Computed values

GGA-PBEsol predicts that the (010) facet of AuLaSSrTe2 in Cmcm, No. 63 (t_film = 21.6 Å) has an ionization potential (IP) of 3.57 eV.

HSE06 predicts that the (110) surface of YTaO4 in I41md (4.9 Å film) has an ionization potential (IP) of 8.71 eV.

HSE06 predicts that the (100) surface of Ba2HfS2Se2 in I4/mmm (7.4 Å film) has an ionization potential (IP) of 4.65 eV.

GGA-PBEsol predicts that the (010) surface of CaYCuTe3 in P21/m (8.4 Å film) has an ionization potential (IP) of 4.79 eV.

r2SCAN+D3(BJ)-ATM predicts that the (100) surface of RbNa2SbO4 in I-42m (5.9 Å film) has an ionization potential (IP) of 6.34 eV.

GGA-PBEsol predicts that the (100) facet of O4PbZr in I4_1md, No. 109 (t_film = 10.4 Å) has an ionization potential (IP) of 7.15 eV.

r²SCAN gives the (110) surface of Ca2V2O7 in C2/m (11.2 Å film) an ionization potential (IP) of 7.04 eV.

HSEsol predicts that the (100) facet of CuInMg2S4 in I-42m, No. 121 (t_film = 11.2 Å) has an ionization potential (IP) of 5.80 eV.

rVV10 gives a freestanding sheet of BrCoSe in C2/m, No. 12 (3-layer) an ionization potential (IP) of 5.44 eV.

HISS predicts that a freestanding sheet of ClScSe in Pmmn, No. 59 (1L) has an ionization potential (IP) of 6.94 eV.

LDA gives a sheet of Zr4SnSe10 an ionization potential (IP) of 5.98 eV.

GGA-PBEsol gives the (11-20) facet of Cd4HgS4Se in R3m, No. 160 (t_film = 4.2 Å) an ionization potential (IP) of 5.79 eV.

GGA-PBEsol gives the (100) facet of ordered In0.2Al0.8P in I-4, No. 82 (t_film = 13.1 Å) (remark: doubtful: the cell isn't fully relaxed) an ionization potential (IP) of 5.11 eV.

r2SCAN+rVV10 gives the (110) facet of ScNbO4 (scandium orthoniobate) in C2/m, No. 12 (t_film = 7.4 Å) an ionization potential (IP) of 7.31 eV.

r2SCAN+rVV10 predicts that the (001) facet of AsCdNa in Pnma, No. 62 (t_film = 8.0 Å) has an ionization potential (IP) of 3.27 eV.

r²SCAN predicts that the (10-10) surface of KBiS2 in P-3m1 (14.0 Å film) has an ionization potential (IP) of 5.23 eV.

GAM gives the (010) facet of Ag2AsAu2F in Fdd2, No. 43 (t_film = 7.1 Å) an ionization potential (IP) of 5.49 eV.

HSE06 gives the (110) facet of ordered FrBr0.4I0.6 in C2/m, No. 12 (t_film = 10.1 Å) an ionization potential (IP) of 5.79 eV.

r²SCAN gives the (11-20) facet of In2N2Sr in P6_3/mmc, No. 194 (t_film = 3.5 Å) an ionization potential (IP) of 3.05 eV.

r2SCAN+rVV10 gives the (100) facet of AgTaO3 (silver tantalate) in P4/mbm, No. 127 (t_film = 11.0 Å) an ionization potential (IP) of 6.38 eV.

HLE16 predicts that a sheet of PdGeS3 in Cmc21 (3 layers) (remark: doubtful: the cell may not be fully relaxed) has an ionization potential (IP) of 7.24 eV.

LDA predicts that the (110) surface of CuAsTe3 in Cmc21 (12.4 Å film) has an ionization potential (IP) of 4.62 eV.

LDA gives the (100) facet of Cl2N2O4PdRb2 in Cmce, No. 64 (t_film = 7.6 Å) an ionization potential (IP) of 5.40 eV.

r²SCAN gives the (010) facet of Mg2C3 (dimagnesium tricarbide) in C2/m, No. 12 (t_film = 14.0 Å) an ionization potential (IP) of 4.24 eV.

r²SCAN gives the (010) facet of ordered Mg0.2Cd0.8Se in Cm, No. 8 (t_film = 8.6 Å) an ionization potential (IP) of 6.12 eV.

HLE17 gives the (100) surface of Si2GeSn in Ama2 (6.0 Å film, hydrogen-capped) an ionization potential (IP) of 6.18 eV.

HISS predicts that a thin film exposing the (100) face of GaInN3Y (thickness ≈ 11 Å, indices referred to the ordered cell, P substituted for the outermost N) (remark: doubtful: this k-mesh is coarse for a metal) has an ionization potential (IP) of 6.07 eV.

HISS gives the (110) surface of NaCuC2 in P4/mmm (7.9 Å film) an ionization potential (IP) of 6.31 eV.

mBEEF gives the (11-20) surface of KCrS2 in P-3m1 (5.4 Å film) an ionization potential (IP) of 3.87 eV.

HSE06 predicts that the (001) surface of Tl2HgBr4 in C2/m (22.2 Å film) has an ionization potential (IP) of 6.41 eV.

HSE06 predicts that the (110) facet of Ag2GeHgS2Te2 in Fmm2, No. 42 (t_film = 12.0 Å) has an ionization potential (IP) of 5.88 eV.

HISS gives a freestanding sheet of MoTe2 (molybdenum(IV) telluride) in P6_3mc, No. 186 (2-layer) an ionization potential (IP) of 5.33 eV. In the lab, MoTe2 (P63/mmc) shows an ionisation energy of 4.9 eV ((0001) face, photoemission).